First-principles data

Compound, Space group, System, Method, Remark, Result
Zr4CdGa, No. 97, "uniaxial ε_[110] = +2%, ε_⊥ = 0", MACE-MPA-0 (machine-learned potential), without LO-TO splitting, highest-frequency Γ mode without LO–TO splitting 165 cm⁻¹
Ti3Mn, Immm, at 3 GPa, PET-OMAD-S (machine-learned potential), -, average volume per atom 14.3 Å3/atom
WSeCl4, No. 2, -, rVV10, -, ΔE_f -0.94 eV atom⁻¹
HfNbC2, No. 166, -, HSEsol, -, calculated E_gap 0.00 eV
TiPtSi, No. 216, 6 GPa, GGA-PBEsol, without LO-TO splitting, highest-frequency Γ mode without LO–TO splitting 313 cm⁻¹
Ca2Fe4B4ON, Cmmm, -, GGA-PBEsol, -, density of states N(E) averaged over approximately E_F ± 0.4 eV 0.439 states/eV per atom; spin polarisation near the Fermi level -41.83 %; polycrystalline shear modulus in the Voigt-Reuss-Hill approximation 76.59 GPa; VRH Young's modulus 202.8 GPa; largest local magnetic moment (spin contribution) 1.325 μB; isotropic Poisson ratio (VRH) 0.324
BaSr3Mg2As2P2, Cm, -, PET-OMAD-S (machine-learned potential), -, average volume per atom 28.1 Å3/atom
MgYAu2Ga2, No. 164, -, r2SCAN meta-GGA, -, calculated E_gap 0.00 eV